Simulation summary

- CH3NCH2 on the Al-terminated (100) surface of RuAl: rev-vdW-DF2 shortest C–Al bond length between adsorbate and surface 2.10 Å, shortest N–Al bond length between adsorbate and surface 1.98 Å, d_max(C-H) within the adsorbate 1.11 Å, d_max(C-N) within the adsorbate 1.51 Å
- amorphous SiBCN containing 8 atomic percent hydrogen (modeled as Si28B24N54C8H10), one HF molecule, one cell's bottleneck, 5 Si/4 B/1 C/8 N ring, center 1.73 Å from nearest pristine-glass atom, min. contact 1.79 Å (F–H): PBE0-D3(BJ) on r²SCAN+rVV10 geometries (remark: not checked against measurements; the glass is a bond-switching model; for the intact gas, which may also react with the glass) overall permeation barrier along the optimal minimum-energy path (MEP) through the glass, referenced to the isolated gas species -0.09 eV, energy barrier for diffusion along the easiest path through the glass (highest point minus lowest-energy site) 0.73 eV
- an isolated pair of neutral Rh and Ta atoms, lowest electronic state found, head-on collision, by centre-of-mass energy: scalar-relativistic MP2 (remark: not checked against measurements; lacks spin-orbit coupling, which matters here; far from CCSD(T), as second order isn't enough) distance of closest approach at 1 eV 1.612 Å, distance of closest approach at 3 eV 1.577 Å, distance of closest approach at 10 eV 1.492 Å, distance of closest approach at 30 eV 1.353 Å
- hydrogen-passivated silicon (001) 2×1 surface having SB steps with rebonded edge atoms, reaction SiH2(g) + H* → SiH3* (insertion in a surface bond) at a surface Si atom that is rebonded to a step, slab model with a 4.73 nm² lateral cell: ωB97M-V//r²SCAN+rVV10 (remark: not checked against measurements; a structure isn't fully relaxed) E(product) − E(separated reactants) -2.67 eV
- Xe + Ir system (two neutral atoms in free space), lowest-energy state found, with respect to the isolated atoms: scalar-relativistic PBE0 (remark: not checked against measurements) pair potential V(r) at r = 0.9 Å 528.2 eV, pair potential V(r) at r = 1 Å 335.6 eV, pair potential V(r) at r = 1.1 Å 214.7 eV
- InGaZnO4 (P2/m), N on O's site next to N on O's site, with its cations ordered, in its lowest form at each charge: r2SCAN meta-GGA (remark: not checked against measurements) relaxation volume ΔV_rel of the +1 charge state, Fermi energy at the valence band edge 4.1 Å^3, relaxation volume in charge state +1 with the Fermi level at the conduction band minimum 7.3 Å^3
- wurtzite AlN (P63mc), N on Al's site, net spin 0 μB at charge +2 and 1 μB at charge +1: HISS ΔQ in the one-dimensional configuration coordinate diagram (+2/+1) 3.75 amu^½ Å, max. atomic displacement, +2/+1 0.58 Å
- monoclinic hafnium dioxide (P21/c), complex formed by Mg substituting for Hf and a missing O atom, charge -1, spin 1/2, on the O site with 3 Hf at a mean 2.08 Å, about C1 symmetry, nucleus: O with 2 Hf at 1.99 to 2.01 Å and 1 Mg at 2.11 Å, 3.63 Å from the atom with the most spin: r²SCAN on HSE06 geometries ¹⁷O quadrupole coupling constant 1.08 MHz, ∫(ρ↑ − ρ↓) dV over the atom's Voronoi cell 0.031 electrons